crystal & system & method & remark & adsorption energy, defined as E(adsorbate/surface) − E(surface) − E(free adsorbate) [eV] \\
\hline
AlMeCl2 adsorbed on α-cristobalite SiO2(101) with 2.4 OSiMe3 and 2.4 OH per nm² & coverage 0.61 per nm², intact & ωB97M-V//r2SCAN+rVV10 & not checked against measurements; distant slab atoms move, so it may depend on the cell's size; one of several forms of this termination; counts from the monomer, though the vapour can be largely dimers & -1.50 \\